compound	case	method	remark	result
aqueous cleavage of the Si-C bond of Si(OH)3-CH2OH (a cluster model of a low-k film, as made or after a plasma) by acid hydrolysis with H3O⁺	with 3 extra water molecules treated explicitly, 1 mol L⁻¹ etchant, via a dissociative pathway	r2SCAN-D4/SMD//B3LYP-D4	this method missed its lab check; probably too high, as the hydronium must stay beside the bond	Gibbs energy of the reactant complex relative to the separated reactants (25 °C) 18.5 kJ/mol; Gibbs energy of the first transition state relative to the separated reactants (Si-C breaks and H transfer, 25 °C) 167.1 kJ/mol; Gibbs energy of the intermediate relative to the separated reactants (with the bond broken and nothing in its place, 25 °C) 99.0 kJ/mol; Gibbs energy of the product complex relative to the separated reactants (25 °C) -93.5 kJ/mol
the aqueous oxidation of the Si-H bond of SiH(SiH3)2-H (a cluster model of silicon) by HO2⁻	3 further explicit waters, etchant at 1 mol/L, multistep oxidation	DLPNO-CCSD(T)/CBS//B3LYP-D4 plus ωB97M-V/SMD solvation	this method missed its lab check	Gibbs energy of the reactant complex relative to the separated reactants (25 °C) 30.3 kJ/mol; Gibbs energy of the first transition state relative to the separated reactants (Si-O forms, 25 °C) 35.0 kJ/mol; Gibbs energy of the intermediate relative to the separated reactants (adduct, 25 °C) 24.7 kJ/mol; Gibbs energy of the second transition state relative to the separated reactants (H-O forms, Si-H breaks, O-O breaks and H transfer, 25 °C) 71.0 kJ/mol; Gibbs energy of the product complex relative to the separated reactants (25 °C) -423.3 kJ/mol